First-principles data

Formula, System, Theory, Remark, Maxwellian electron-impact ionization rate coefficient at Te = 2 eV [m³/s], Maxwellian electron-impact ionization rate coefficient at Te = 3 eV [m³/s], Maxwellian electron-impact ionization rate coefficient at Te = 5 eV [m³/s], Maxwellian electron-impact ionization rate coefficient at Te = 10 eV [m³/s]
gaseous Mn(CO), name: carbonylmanganese, binary-encounter-Bethe (BEB) theory on Hartree-Fock orbitals with an ωB97M-V threshold, not checked against measurements; Hartree-Fock's electronic state may differ from DFT's, 1.1e-15, 5.2e-15, 2e-14, 6.9e-14
gaseous V(NH2)2, name: diamidovanadium, binary-encounter-Bethe (BEB) theory on Hartree-Fock orbitals with an ωB97M-V threshold, not checked against measurements; Hartree-Fock's electronic state may differ from DFT's, 4.8e-16, 2.9e-15, 1.6e-14, 7e-14
gaseous SiMe3(OEt), name: ethoxytrimethylsilane, binary-encounter-Bethe (BEB) theory on Hartree-Fock orbitals with an ωB97M-V threshold, not checked against measurements, 2.7e-16, 2.6e-15, 1.9e-14, 1.1e-13
gaseous AlMe2(OMe), name: methoxodimethylaluminium, binary-encounter-Bethe (BEB) theory on Hartree-Fock orbitals with an ωB97M-V threshold, not checked against measurements, 2.4e-16, 2.2e-15, 1.5e-14, 8.6e-14